Computed values

compound & space group & case & method & result & experiment \\
\hline
FeCo₂O₄ & Imma & - & r2SCAN+U & G-modulus 75 GPa; tensile modulus 197 GPa & - \\
In₅Cd₅Mg₂ & C2/m & - & r2SCAN & mass density 7.11 g/cm^3; energy above the lowest-energy combination of other phases 32 meV atom⁻¹; cohesive energy E_c 1.75 eV atom⁻¹; total DOS at the Fermi energy 0.37 per eV per atom & - \\
(2 0 1̄)-oriented ZrMg₂O₄ surface & C2/m & - & r2SCAN & surface energy γ 0.99 J/m^2 & - \\
MgSb₂O₆ & P4₂/mnm & - & r2SCAN & mass density 5.99 g/cm^3; energy above the lowest-energy combination of other phases -139 meV atom⁻¹; cohesive energy E_c 4.60 eV atom⁻¹ & density = 5.7 g/cm³ (bystromite) \\
(1 1 2̄)-oriented LaYO₄ surface & P2₁/m & - & r2SCAN & surface energy γ 0.93 J/m^2 & - \\
CaNaAsO₄ & Pnma & - & r2SCAN & theoretical VBM–CBM gap 4.48 eV & - \\
Al₄C₃ & P6₃mc & - & Boltzmann equation in the hybrid HSE06 & relative coherence contribution to the lattice thermal conductivity at 300 K (BTE, HSE06) 1.64 %; lattice thermal conductivity anisotropy ratio κ_max/κ_min at 300 K (BTE, HSE06) 1.27; smallest principal value of the HSE06 BTE lattice thermal conductivity tensor at 300 K 18.29 W/(m·K); mean relative phonon linewidth at 300 K (BTE, HSE06) 1.15 %; average lattice thermal conductivity at 300 K (HSE06) 21.6 W/(m·K) & - \\
hexagonal GaYO₃ & P6₃cm & gap: HSE06, wavelength: 589, thickness: 500 & r2SCAN with independent particles and HSE06's gap & spread of the absorption onset energy E_onset between polarisations 0.14 eV; absorption coefficient at 589 nm 0.00 per μm; maximum theoretical power conversion efficiency (PCE) of a solar absorber layer 500 nm thick 0.0 %; independent-particle electronic dielectric constant 3.64; Abbe number (ν_d) 43.3 & - \\